DFT results

formula & symmetry & theory & net magnetic moment μ [Bohr magnetons per atom] \\
\hline
Co3Nb3Sb4 & I-43d & r2SCAN+rVV10 & 0.00 \\